DFT results

KCa6O6(O2) [P-1] by DFT-r2SCAN => formation enthalpy -2.73 eV per atom
ScGa3O6 [P21/m], (100) facet by DFT-r2SCAN => ionisation energy 6.70 eV
AlTiPN4 [R3] by DFT-HSE06 => calculated minimum direct energy gap 3.31 eV, ρ_calc 3.31 g/cm³, signed distance to the hull of all other phases (positive above) 40 meV per atom
Sr2ZnO3 [C2/c] by DFT-r2SCAN => net spin moment 0.00 Bohr magnetons per atom
Pd3Se [Cmcm] by DFT-r2SCAN => mean atomic volume 16.7 Å³ per atom
SrNiO3 [R-3m] by r2SCAN+U => elongation of the equilibrium crystal shape 1.76, flatness of the Wulff construction 1, fractional area of the dominant set of symmetry-equivalent faces on the Wulff polyhedron 61 %, mean surface energy of the equilibrium morphology 1.01 J m-2, formation energy of a 5 nm nanoparticle -1.708 eV per atom, Wulff shape sphericity Ψ 0.89
BaPbTe2 [Fd-3m] by DFT-r2SCAN => net spin moment 0.00 Bohr magnetons per atom
CaGaAlGe [P-3m1] by DFT-r2SCAN => mean atomic volume 22.1 Å³ per atom
EuGe39Se32S8 [P1] by DFT-r2SCAN (remark: the magnetic order is undecided) => largest local moment 6.84 μ_B, volume magnetization μ0M 0.04 T, FM stabilisation energy against the most favourable competing order 0.0 meV per magnetic atom
NaTiW5Si12N24 [Pmm2] by r2SCAN+rVV10 => mean surface energy of the equilibrium morphology 0.67 J m-2, fractional area of the dominant set of symmetry-equivalent faces on the Wulff polyhedron 84 %, flatness of the Wulff construction 10.45, elongation of the equilibrium crystal shape 1.03, Wulff shape sphericity Ψ 0.43
BaCu [P63/mmc] by DFT-r2SCAN => ρ_calc 4.65 g/cm³, atomisation energy per atom 3.01 eV per atom, DOS at the Fermi level 0.53 per eV per atom
RbK2NaMg6Sn2O12 [Cmcm] by r2SCAN+rVV10 => net spin moment 0.00 Bohr magnetons per atom
In4AsP3 [I-42m], H_i center by the study of a defect (r2SCAN, against HSE06's band edges) => defect formation enthalpy at mid-gap EF under the growth conditions most favourable to the defect 1.39 eV
AgSbSeS [Pnma] by r2SCAN+D4 => ρ_calc 5.64 g/cm³, signed distance to the hull of all other phases (positive above) 15 meV per atom
CuCoO2 [P42/mmc], (102) facet by r2SCAN+U => surface formation energy 1.09 J m-2
La5Si3 [P63/mcm] by DFT-r2SCAN => formation enthalpy -0.65 eV per atom